BiTaO4 [I41/a], electrons / HSE06 + spin-orbit coupling / Seebeck coefficient S at T = 900 K and doping concentration 1e+18 cm⁻³: -842 μV K⁻¹ / Seebeck coefficient S at T = 900 K and doping concentration 1e+19 cm⁻³: -643 μV K⁻¹ / Seebeck coefficient S at T = 900 K and doping concentration 1e+20 cm⁻³: -445 μV K⁻¹ / Seebeck coefficient S at T = 900 K and doping concentration 1e+21 cm⁻³: -246 μV K⁻¹
AlFeRuV [F-43m, cubic], n-type carriers / r²SCAN + spin-orbit coupling (remark: The undoped crystal's own electrons and holes change the coefficient by 10 μV/K or more up to 10²⁰ per cm³ at 300 K, up to 10²⁰ at 600 K and up to 10²¹ at 900 K, and the second set's often at heavier doping and lower temperature too. Those values hang on the overlap, and on giving electrons and holes the same relaxation time. HSE06 gives these bands a gap of 0.71 eV) / Seebeck coefficient S at T = 900 K and doping concentration 1e+18 cm⁻³: -6 μV K⁻¹ / Seebeck coefficient S at T = 900 K and doping concentration 1e+19 cm⁻³: -8 μV K⁻¹ / Seebeck coefficient S at T = 900 K and doping concentration 1e+20 cm⁻³: -19 μV K⁻¹ / Seebeck coefficient S at T = 900 K and doping concentration 1e+21 cm⁻³: -69 μV K⁻¹
beta-CrHgO4, n-type carriers / HSE06 + spin-orbit coupling / Seebeck coefficient S at T = 900 K and doping concentration 1e+18 cm⁻³: -740 μV K⁻¹ / Seebeck coefficient S at T = 900 K and doping concentration 1e+19 cm⁻³: -542 μV K⁻¹ / Seebeck coefficient S at T = 900 K and doping concentration 1e+20 cm⁻³: -346 μV K⁻¹ / Seebeck coefficient S at T = 900 K and doping concentration 1e+21 cm⁻³: -166 μV K⁻¹
Ca4O9Ta2 [P-3c1, trigonal], n-type carriers / HSE06 + spin-orbit coupling (remark: The electrons are so heavy that they may hop rather than move in bands, which the calculation assumes) / Seebeck coefficient S at T = 900 K and doping concentration 1e+18 cm⁻³: -846 μV K⁻¹ / Seebeck coefficient S at T = 900 K and doping concentration 1e+19 cm⁻³: -647 μV K⁻¹ / Seebeck coefficient S at T = 900 K and doping concentration 1e+20 cm⁻³: -449 μV K⁻¹ / Seebeck coefficient S at T = 900 K and doping concentration 1e+21 cm⁻³: -251 μV K⁻¹
O5STe [P-1, triclinic], n-type carriers / HSE06 + spin-orbit coupling (remark: The electrons are so heavy that they may hop rather than move in bands, which the calculation assumes) / Seebeck coefficient S at T = 900 K and doping concentration 1e+18 cm⁻³: -738 μV K⁻¹ / Seebeck coefficient S at T = 900 K and doping concentration 1e+19 cm⁻³: -540 μV K⁻¹ / Seebeck coefficient S at T = 900 K and doping concentration 1e+20 cm⁻³: -341 μV K⁻¹ / Seebeck coefficient S at T = 900 K and doping concentration 1e+21 cm⁻³: -135 μV K⁻¹
double perovskite Ba2O6SbSc, free holes / r²SCAN + spin-orbit coupling / Seebeck coefficient S at T = 900 K and doping concentration 1e+18 cm⁻³: 844 μV K⁻¹ / Seebeck coefficient S at T = 900 K and doping concentration 1e+19 cm⁻³: 645 μV K⁻¹ / Seebeck coefficient S at T = 900 K and doping concentration 1e+20 cm⁻³: 447 μV K⁻¹ / Seebeck coefficient S at T = 900 K and doping concentration 1e+21 cm⁻³: 249 μV K⁻¹
ordered Ba0.8Sr0.2Te [R-3m, rhombohedral], free holes / r²SCAN + spin-orbit coupling / Seebeck coefficient S at T = 900 K and doping concentration 1e+18 cm⁻³: 626 μV K⁻¹ / Seebeck coefficient S at T = 900 K and doping concentration 1e+19 cm⁻³: 429 μV K⁻¹ / Seebeck coefficient S at T = 900 K and doping concentration 1e+20 cm⁻³: 239 μV K⁻¹ / Seebeck coefficient S at T = 900 K and doping concentration 1e+21 cm⁻³: 111 μV K⁻¹
BO3SbSr3 [P63/mmc, hexagonal], n-type carriers / r²SCAN + spin-orbit coupling / Seebeck coefficient S at T = 900 K and doping concentration 1e+18 cm⁻³: -740 μV K⁻¹ / Seebeck coefficient S at T = 900 K and doping concentration 1e+19 cm⁻³: -542 μV K⁻¹ / Seebeck coefficient S at T = 900 K and doping concentration 1e+20 cm⁻³: -346 μV K⁻¹ / Seebeck coefficient S at T = 900 K and doping concentration 1e+21 cm⁻³: -163 μV K⁻¹
Ba2O3Pd [Immm, orthorhombic], n-type carriers / HSE06 + spin-orbit coupling / Seebeck coefficient S at T = 900 K and doping concentration 1e+18 cm⁻³: -681 μV K⁻¹ / Seebeck coefficient S at T = 900 K and doping concentration 1e+19 cm⁻³: -483 μV K⁻¹ / Seebeck coefficient S at T = 900 K and doping concentration 1e+20 cm⁻³: -288 μV K⁻¹ / Seebeck coefficient S at T = 900 K and doping concentration 1e+21 cm⁻³: -112 μV K⁻¹
AlSeSn [R-3m, rhombohedral], n-type carriers / HSE06 + spin-orbit coupling / Seebeck coefficient S at T = 900 K and doping concentration 1e+18 cm⁻³: -31 μV K⁻¹ / Seebeck coefficient S at T = 900 K and doping concentration 1e+19 cm⁻³: -31 μV K⁻¹ / Seebeck coefficient S at T = 900 K and doping concentration 1e+20 cm⁻³: -40 μV K⁻¹ / Seebeck coefficient S at T = 900 K and doping concentration 1e+21 cm⁻³: -73 μV K⁻¹
SrGeO3 [P-1], electrons / r²SCAN + spin-orbit coupling / Seebeck coefficient S at T = 900 K and doping concentration 1e+18 cm⁻³: -530 μV K⁻¹ / Seebeck coefficient S at T = 900 K and doping concentration 1e+19 cm⁻³: -333 μV K⁻¹ / Seebeck coefficient S at T = 900 K and doping concentration 1e+20 cm⁻³: -153 μV K⁻¹
CsNa3Li12Ge4O16 [I4/m], holes / r²SCAN + spin-orbit coupling / Seebeck coefficient S at T = 900 K and doping concentration 1e+18 cm⁻³: 808 μV K⁻¹ / Seebeck coefficient S at T = 900 K and doping concentration 1e+19 cm⁻³: 610 μV K⁻¹ / Seebeck coefficient S at T = 900 K and doping concentration 1e+20 cm⁻³: 412 μV K⁻¹ / Seebeck coefficient S at T = 900 K and doping concentration 1e+21 cm⁻³: 216 μV K⁻¹
BCoMo [Pnma, orthorhombic], n-type carriers / r²SCAN + spin-orbit coupling (remark: The undoped crystal's own electrons and holes change the coefficient by 10 μV/K or more up to 10²¹ per cm³ at 300 K, up to 10²¹ at 600 K and up to 10²¹ at 900 K, and the second set's often at heavier doping and lower temperature too. Those values, of which some even have their sign reversed, hang on the overlap, and on giving electrons and holes the same relaxation time. r2SCAN can close a real gap. HSE06 gives these bands no gap) / Seebeck coefficient S at T = 900 K and doping concentration 1e+18 cm⁻³: 4 μV K⁻¹ / Seebeck coefficient S at T = 900 K and doping concentration 1e+19 cm⁻³: 4 μV K⁻¹ / Seebeck coefficient S at T = 900 K and doping concentration 1e+20 cm⁻³: 3 μV K⁻¹ / Seebeck coefficient S at T = 900 K and doping concentration 1e+21 cm⁻³: -7 μV K⁻¹
AsBaF [Cmcm, orthorhombic], n-type carriers / r²SCAN + spin-orbit coupling (remark: The undoped crystal's own electrons and holes change the coefficient by 10 μV/K or more up to 10²¹ per cm³ at 300 K, up to 10²¹ at 600 K and up to 10²¹ at 900 K, and the second set's often at heavier doping and lower temperature too. Those values, of which some even have their sign reversed, hang on the overlap, and on giving electrons and holes the same relaxation time. r2SCAN can close a real gap. HSE06 gives these bands no gap) / Seebeck coefficient S at T = 900 K and doping concentration 1e+18 cm⁻³: 1 μV K⁻¹ / Seebeck coefficient S at T = 900 K and doping concentration 1e+19 cm⁻³: 1 μV K⁻¹ / Seebeck coefficient S at T = 900 K and doping concentration 1e+20 cm⁻³: 1 μV K⁻¹ / Seebeck coefficient S at T = 900 K and doping concentration 1e+21 cm⁻³: 2 μV K⁻¹
GaO6Sc3 [Cmc21, orthorhombic], free holes / HSE06 + spin-orbit coupling / Seebeck coefficient S at T = 900 K and doping concentration 1e+18 cm⁻³: 794 μV K⁻¹ / Seebeck coefficient S at T = 900 K and doping concentration 1e+19 cm⁻³: 596 μV K⁻¹ / Seebeck coefficient S at T = 900 K and doping concentration 1e+20 cm⁻³: 400 μV K⁻¹ / Seebeck coefficient S at T = 900 K and doping concentration 1e+21 cm⁻³: 219 μV K⁻¹
ordered In0.5Ga0.5F2 [C2/c, monoclinic], free holes / HSE06 + spin-orbit coupling / Seebeck coefficient S at T = 900 K and doping concentration 1e+18 cm⁻³: 671 μV K⁻¹ / Seebeck coefficient S at T = 900 K and doping concentration 1e+19 cm⁻³: 473 μV K⁻¹ / Seebeck coefficient S at T = 900 K and doping concentration 1e+20 cm⁻³: 276 μV K⁻¹ / Seebeck coefficient S at T = 900 K and doping concentration 1e+21 cm⁻³: 92 μV K⁻¹